Task: estimate the transition-state theory on ωB97M-V//r2SCAN+rVV10 result for the reaction Ru(chd)(CO)2* + H2 → Ru(chd)(CO)2(H2) (which leaves the surface) on amorphous Si3N4 with 4.3 NH2 and 4.3 NH per nm², carrying the product of Ru(chd)(CO)3 → Ru(chd)(CO)2* + CO (1.16 nm² supercell, gas pressure 10 Pa) (remark: not checked against measurements; its edge-sharing tetrahedra may be unusually reactive; one patch of a glass that a learned potential made; the slab has a lower form).
Answer: Arrhenius activation energy of the surface reaction starting from the adsorbed state at 250 °C 0.85 eV, log10(k/s⁻¹) from the adsorbed state at 250 °C 4.3, log10(k_−1/s⁻¹) for the reverse step at 250 °C 7.8, activation energy from the local Arrhenius slope for gaseous product desorption at 250 °C 0.61 eV, log10[k_des(product) (s⁻¹)] at 250 °C 11.9 and decadic logarithm of the reaction probability per incident molecule at 250 °C -7.5

Q: What does transition-state theory on optB88-vdW//r2SCAN+rVV10 give for the reaction O-H* + Ru(acac)3 → O-Ru(acac)2* + Hacac (Ru(acac)3 = tris(acetylacetonato)ruthenium) on OH-terminated amorphous Ta2O5 (4.7 OH nm⁻²) (1.27 nm² supercell, gas pressure 10 Pa) (remark: r2SCAN+rVV10 missed its lab check on sticking probabilities; crowded by its periodic images; one patch of a glass that a learned potential made; the slab has a lower form)?
A: The Arrhenius activation energy of the surface reaction starting from the adsorbed state at 250 °C is 1.70 eV, the log10(k/s⁻¹) from the adsorbed state at 250 °C is -2.8, the log10(k_−1/s⁻¹) for the reverse step at 250 °C is 0.5 and the decadic logarithm of the reaction probability per incident molecule at 250 °C is -4.9.